DFT results

* NbSTe (R3m): PBE+D3(BJ) lattice constant a 3.467 Å, lattice parameter c 19.08 Å, mass density 6.336 g/cm^3, mean distance to the closest neighbouring atom 2.576 Å, average distance from Nb to its 6 nearest neighbors 2.633 Å
* monoclinic CaCdBr4 (P2/m, no. 10): PBE+D3(BJ) lattice constant a 6.302 Å, unit-cell parameter b 4.097 Å, lattice parameter c 7.071 Å, mass density 4.294 g/cm^3, mean distance to the closest neighbouring atom 2.823 Å, angle β between the conventional lattice vectors a and c 90.34 deg
* trigonal Si3Ge2Sn (P3m1, no. 156): PBEsol lattice constant a 4.032 Å, lattice parameter c 9.893 Å, mass density 4.152 g/cm^3, mean distance to the closest neighbouring atom 2.418 Å, minimum interatomic distance excluding H atoms 2.347 Å
* Si4Ge3C (R3m), Co substituting for Si (site 2 of 2), under +3% of biaxial strain in the (111) plane, 1 in 16: PBEsol lattice constant a 7.624 Å, lattice parameter c 8.962 Å, ⟨dNN⟩ at the dopant site 1.926 Å, ΔV/V (per-atom volumes) -0.228 %
* monoclinic Sc2AlN3 (C2/c, no. 15): PBEsol lattice constant a 5.309 Å, unit-cell parameter b 9.282 Å, lattice parameter c 5.316 Å, mass density 4.257 g/cm^3, mean distance to the closest neighbouring atom 2.125 Å, angle β between the conventional lattice vectors a and c 108.8 deg
* monoclinic Hf2Nb2CN3 (Pm, no. 6), oxygen replacing nitrogen (ON) (site 1 of 3), biaxially strained by -0.75% in (001) (hexagonal {0001}), doped with 16.7% oxygen: PBEsol lattice constant a 5.434 Å, unit-cell parameter b 3.126 Å, lattice parameter c 5.511 Å, doped-site bond distance d_avg, averaged over the 6 nearest neighbours 2.317 Å, ΔV/V (per-atom volumes) 0.286 %
* hcp Cd: PBEsol lattice constant a 2.993 Å, lattice parameter c 5.288 Å, mass density 9.101 g/cm^3, mean distance to the closest neighbouring atom 2.993 Å, shortest interatomic distance 2.993 Å; vs experimental value: a = 2.98, c = 5.62 Å (hexagonal), density = 8.65 g/cm³ (distorted hexagonal)
* ZrTi3Si8 (Cm): PBEsol lattice constant a 7.122 Å, unit-cell parameter b 7.174 Å, lattice parameter c 7.073 Å
* MgZnO2 (Cmmm): LDA lattice constant a 7.657 Å, unit-cell parameter b 7.707 Å, lattice parameter c 3.246 Å, mass density 4.219 g/cm^3, mean distance to the closest neighbouring atom 1.927 Å, shortest interatomic distance 1.921 Å
* orthorhombic MoReS2Te2 (Imm2, no. 44): r2SCAN lattice constant a 7.023 Å, unit-cell parameter b 7.347 Å, lattice parameter c 10.31 Å
* orthorhombic InAl4As4Sb (Imm2, no. 44), silicon replacing aluminum (SiAl) (site 2 of 4), 1 out of 12: LDA lattice constant a 4.102 Å, unit-cell parameter b 4.130 Å, lattice parameter c 28.98 Å, doped-site bond distance d_avg, averaged over the 4 nearest neighbours 2.507 Å, ΔV/V (per-atom volumes) -0.244 %
* HfSnS4 (Imma): PBEsol lattice constant a 7.226 Å, unit-cell parameter b 7.295 Å, lattice parameter c 10.40 Å